DFT results

Calculations on a neutral W vacancy (next to 6 Te) in WSTe (P-6m2) (36-atom cell, from the pure elements) with PBE+rVV10L (remark: doubtful: it includes the strain energy of another functional's geometry) yield a defect formation energy of 2.12 eV. With PBE0@PBE, we obtain for a (110)-cut slab of AlAs (about 8 Å thick) a calculated smallest direct gap of 2.935 eV.